Calculated properties

crystal	space group	case	method	density of states within about 0.4 eV of the Fermi energy [states/eV per atom]	DOS spin polarization near E_F [%]	net spin magnetisation per cell [μB]	largest single-site spin moment (m_max) [μB]
La3IrO7	Cmcm	point defect Ru_Ir, 1-in-4 replacement	r2SCAN	0.171	-78.53	9	1.737